Computed values

Q: What does r2SCAN give for Hf₂TaMn₃ (R-3m, no. 166)?
A: The heat of formation is -0.11 eV atom⁻¹.

Q: What does PBEsol give for In₄AlP₄Sb (Imm2, no. 44)?
A: The heat of formation is -0.20 eV atom⁻¹.

Task: estimate the r2SCAN result for TaTiSi₂ (R-3m, no. 166).
Answer: heat of formation -0.28 eV atom⁻¹

Task: estimate the OFR2 result for Ba₃LaAg₄ (P4/mmm, no. 123) (remark: doubtful: it includes the strain energy of another functional's geometry).
Answer: heat of formation -0.21 eV atom⁻¹

Task: estimate the TPSS result for GePb3 (Pmmn) (remark: doubtful: it includes the strain energy of another functional's geometry).
Answer: heat of formation 0.35 eV atom⁻¹

Task: estimate the N12 result for PbHg₄S₃Se₂ (C2/m, no. 12) (remark: doubtful: it includes the strain energy of another functional's geometry).
Answer: heat of formation -0.04 eV atom⁻¹

Task: estimate the r2SCAN+SOC result for Hf₅ZrAlAs₂ (Amm2, no. 38) (remark: doubtful: it includes the strain energy of another functional's geometry).
Answer: heat of formation -0.71 eV atom⁻¹

Task: estimate the mBEEF result for PbBe3S3Se (Pmm2).
Answer: heat of formation -0.78 eV atom⁻¹

Task: estimate the PBEsol result for Rh₄AuSn₃ (P4/mmm, no. 123).
Answer: heat of formation -0.34 eV atom⁻¹

Q: What does SevenNet-l3i5 (machine-learned potential) give for cubic Heusler Mn₃Ge?
A: The heat of formation is -0.12 eV atom⁻¹.

Q: What does PBEsol give for Co₂Mn₃ (C2/m, no. 12) (remark: not the ground state; doubtful)?
A: The heat of formation is -0.01 eV atom⁻¹.

Q: What does HSE06 give for LaGaSbBi (C222₁, no. 20) (remark: doubtful: it includes the strain energy of another functional's geometry)?
A: The heat of formation is -0.78 eV atom⁻¹.

In experiments on SiC (β, cubic, F-43m), the formation enthalpy is -65.3 kJ/mol (298 K).
Q: What does PBEsol+D3(BJ) give for 14H-SiC (P3m1, no. 156) (remark: doubtful: it includes the strain energy of another functional's geometry)?
A: The heat of formation is -0.29 eV atom⁻¹.

Task: estimate the HSE06 result for KNaBeGeI₆ (R3, no. 146).
Answer: heat of formation -0.94 eV atom⁻¹

Task: estimate the LAK result for Al₂SnTe (I-42d, no. 122).
Answer: heat of formation -0.11 eV atom⁻¹

Task: estimate the N12 result for Cr₂Pd₃Pt₃ (Fmmm, no. 69) (ferromagnetic) (remark: doubtful: it includes the strain energy of another functional's geometry).
Answer: heat of formation -0.12 eV atom⁻¹

Task: estimate the PET-OMat-S (machine-learned potential) result for V3Cr3Ge2 (Pmm2).
Answer: heat of formation -0.26 eV atom⁻¹

Task: estimate the LAK result for TiBi₂FeO₆ (R-3, no. 148) (remark: doubtful: it includes the strain energy of another functional's geometry).
Answer: heat of formation -1.96 eV atom⁻¹

Q: What does vdW-DF give for TiW2Mn (P4/nmm) (remark: doubtful: it includes the strain energy of another functional's geometry)?
A: The heat of formation is -0.10 eV atom⁻¹.

Task: estimate the r2SCAN result for Zr₂Rh₄NiIr (Cmmm, no. 65).
Answer: heat of formation -0.71 eV atom⁻¹

Q: What does LDA give for Mo₄IrRhCo₂ (P4/mmm, no. 123)?
A: The heat of formation is -0.14 eV atom⁻¹.

Q: What does RPA@PBEsol give for Mn₂RuGaN (P4/mmm, no. 123) (remark: doubtful: it includes the strain energy of another functional's geometry)?
A: The heat of formation is -0.17 eV atom⁻¹.

Task: estimate the MACE-MPA-0 (machine-learned potential) result for Pd3Cd (P63/mmc).
Answer: heat of formation -0.26 eV atom⁻¹

Q: What does PBEsol give for NpNi₂Pb₂ (I4/mmm, no. 139)?
A: The heat of formation is 0.38 eV atom⁻¹.

Task: estimate the BEEF-vdW result for Co₅Pt₂ (C2/m, no. 12) (remark: doubtful: it includes the strain energy of another functional's geometry).
Answer: heat of formation -0.02 eV atom⁻¹

Q: What does PBEsol give for Mg₂Pb₃Se₄Te (Imm2, no. 44)?
A: The heat of formation is -0.57 eV atom⁻¹.

Q: What does PBEsol give for TaRh (R-3m, no. 166)?
A: The heat of formation is -0.20 eV atom⁻¹.

Task: estimate the HSE06 result for HfZrVTe6 (Cm) (remark: doubtful: it includes the strain energy of another functional's geometry).
Answer: heat of formation -0.87 eV atom⁻¹

Task: estimate the HSE06 result for Li₅AgSe₄ (C2/m, no. 12) (remark: doubtful: it includes the strain energy of another functional's geometry).
Answer: heat of formation -0.93 eV atom⁻¹

Q: What does PET-MAD-S 1.6 (machine-learned potential) give for BeHgGe₂As₄ (I-42m, no. 121)?
A: The heat of formation is -0.09 eV atom⁻¹.

Task: estimate the MACE-MPA-0 (machine-learned potential) result for PdNi₂B (Cmcm, no. 63).
Answer: heat of formation -0.24 eV atom⁻¹

Q: What does HSE06 give for SrTe₃ (P-42₁m, no. 113)?
A: The heat of formation is -0.90 eV atom⁻¹.